1. Y3Pd3Ag2 (P6_3/mcm): DFT-HSE06 theoretical band gap 0.00 eV
2. Sn2InSbTe5 (P2_1): HISS+SOC (remark: doubtful: the k-points may have missed a band edge, or a crossing of bands) theoretical band gap 1.13 eV
3. Pd2CuSn (Pmmm): optB86b-vdW theoretical band gap 0.00 eV
4. Cu2Al5, thin (101)-oriented layer, about 8 Å thick, with Pt for the outermost Cu: DFT-PBEsol theoretical band gap 0.00 eV